Computed values

Within r2SCAN-L, ZrHf3C2S2 (P-6m2) (P-6m2 order with 15% unlike pairs) (remark: doubtful: it includes the strain energy of another functional's geometry) is found to have an energy relative to the P3m1 ordering of 1.327 meV/atom. Within PET-OMat-S (machine-learned potential), Al8Pt3Pd3 (P2/m) is found to have a formation energy of -0.73 eV/atom. Within HSE, InY2C (P63/mmc) is found to have a bulk modulus B0 of 73 GPa. Within SevenNet-l3i5 (machine-learned potential), NbBi2RbSe6 (C2/m) is found to have a formation energy of -0.62 eV/atom. LuRhH6 (R-3m) was studied in GGA-PBEsol, where its hole effective mass mh* harmonically averaged over directions equals 0.197 m₀, its Voigt–Reuss–Hill shear modulus equals 50.48 GPa, its E_Hill equals 127.5 GPa, its elastic stiffness coefficient c11 equals 180.0 GPa and its elastic stiffness coefficient c12 equals 49.59 GPa. Na2H2Te (C2/c) was studied in HSE, where its Debye characteristic temperature from elastic data equals 214.5 K. Cu2HgGeTe4 (C2) was studied in HSE (remark: doubtful: it includes the strain energy of another functional's geometry), where its energy relative to the I-42m ordering equals 15.61 meV/atom. Within r2SCAN-L, PtNi3Ta8 (I4/m) is found to have an electronic density of states near the Fermi level (within about 0.4 eV) of 0.866 states/eV per atom. Within HLE17, Ga2BeTe4 (I-4) (+2% biaxial strain in the (001) plane, other dimensions held) is found to have a hole effective mass mh* harmonically averaged over directions of 0.342 m₀. Zr4CaSr3O12 (P-42m) was studied in WC (remark: doubtful: it includes the strain energy of another functional's geometry), where its formation energy equals -3.37 eV/atom. Within GGA-PBEsol, Al3Ga4N7 (R3m) is found to have a conduction-band effective mass of 0.34 m₀. disilicon dinitride oxide (Si2N2O) (Cmc21) (+1.2% shear strain between [100] and [010]) was studied in r²SCAN, where its conduction-band effective mass equals 0.46 m₀. dimercury diiodide (HgI) (I4/mmm) (-3% biaxial strain in the (001) plane) was studied in vdW-DF-cx (remark: doubtful: it relaxed to a cell whose proportions differ from the given one's by over 8%), where its E_strain equals 9.061 meV/atom and its average in-plane stress (tensile positive) equals -1.573 GPa. Within GGA-PBEsol, ZnNiLu2O6 (C2/m) is found to have a hole effective mass mh* harmonically averaged over directions of 3.056 m₀. Within GGA-PBEsol, La2YAu3O6 (C2/m) is found to have a calculated smallest valence-to-conduction band gap at the same k-point of 2.596 eV. Within MACE-MPA-0 (machine-learned potential), Au3NiTi4 (P4/mmm) is found to have a frequency of the lowest Γ-point optical mode (negative values denote imaginary frequencies) of 43.03 1/cm. Within GGA-PBEsol, Co9TaHf2 (R-3m) (+2.25% biaxial strain in the (0001) plane) is found to have a cell volume per atom of 12.4 Å3/atom. AlCoIrMn (P4222) was studied in GGA-PBEsol, where its energy relative to the F-43m ordering equals 31.34 meV/atom, its Poisson's ratio (Voigt–Reuss–Hill average) equals 0.309, its longitudinal sound velocity vl (polycrystalline) equals 5.685 km/s, its S-wave velocity of the polycrystalline material equals 2.988 km/s and its Debye characteristic temperature from elastic data equals 429.4 K. Within LAK, SnGe2Si2 (Imm2) (remark: doubtful: it includes the strain energy of another functional's geometry) is found to have a formation energy of 0.12 eV/atom. Within r2SCAN+rVV10, ordered Zr0.25Ti0.75O2 (Pm) (+2.4% uniaxial strain along [010], other dimensions held) (remark: doubtful) is found to have a conduction-band effective mass of 3.95 m₀. VNbCl6 (Fm-3m) was studied in MS0, where its cell volume per atom equals 28.9 Å3/atom. Ag2Nb (P6/mmm) (on the lattice of NbCu2) was studied in HSE, where its Debye characteristic temperature from elastic data equals 487.5 K. Within HSE06+D3, phosphoryl tribromide (POBr3) (Pmn21) is found to have a calculated smallest valence-to-conduction band gap at the same k-point of 4.824 eV. Within vdW-DF2, Mo2Ti2C3N (R-3m) is found to have an electronic density of states near the Fermi level (within about 0.2 eV) of 0.367 states/eV per atom. Within r²SCAN, PbCdCu2S3Te (Cm) is found to have a bulk modulus B0 of 59 GPa. AlIrTiBe (F-43m) was studied in GGA-PBEsol (remark: doubtful), where its ε(0) equals 50.2. Within GGA-PBEsol, Ta2Rh3 (I4/mmm) is found to have a cell volume per atom of 15.4 Å3/atom. HfZr2VN4 (Cm) (+1.5% uniaxial strain along [100], other dimensions held) was studied in r²SCAN, where its electronic density of states near the Fermi level (within about 0.4 eV) equals 0.273 states/eV per atom, its largest atomic spin magnetic moment equals 1.906 μ_B, its E_strain equals 3.512 meV/atom and its tension-positive uniaxial stress equals 6.639 GPa. Al2VTi3N2 (P-6m2) was studied in WC (remark: doubtful: it includes the strain energy of another functional's geometry), where its formation energy equals -1.19 eV/atom. Within mTASK, Mg2PbSe2Te (Immm) (+1.5% uniaxial strain along [001]) is found to have a calculated E_gap of 1.96 eV. BiSn3InCu3 (Pmm2) (at 4.5 GPa) was studied in SevenNet-0 (machine-learned potential), where its cell volume per atom equals 21.4 Å3/atom. In5Al3N4Sb4 (R3m) was studied in r²SCAN, where its formation energy equals -0.05 eV/atom.